Calculated properties

Task: estimate the DFT (r2SCAN) result for grain-boundary diffusion of Cl in the Σ9 (114)[1-10] symmetric tilt boundary of bcc Mo (remark: this method missed its lab check).
Answer: vacancy-mediated migration barrier of substitutional Cl on Mo sites along [1-10], as an Cl–vacancy pair 1.47 eV, vacancy-mediated migration barrier of substitutional Cl on Mo sites along [22-1], as an Cl–vacancy pair 1.67 eV, migration activation energy E<sub>m</sub> of interstitial(cy) Cl parallel to [1-10] 1.31 eV and migration activation energy E<sub>m</sub> of interstitial(cy) Cl parallel to [22-1] 3.28 eV

Q: What does DFT (r2SCAN) give for Cl diffusion along the coincidence interface of Mo(110) with bcc Ta(110) (matched at 9:8 surface cells, rotated by 19.5°, Ta strained by 1.1% and 1.1%) (remark: this method missed its lab check; an idealized interface; metastable, as the host can rebuild around the defect; an atom of the conductor has entered the other material)?
A: The vacancy-mediated migration barrier of substitutional Cl on Mo sites along [-111], as an Cl–vacancy pair is 5.26 eV and the vacancy-mediated migration barrier of substitutional Cl on Mo sites along [1-12], as an Cl–vacancy pair is 5.26 eV.